- Tl5SbO5 (space group Cmc21): DFT-r2SCAN average Bader charge of Tl 0.66 e, average Bader charge of Sb 2.96 e, average Bader charge of O -1.25 e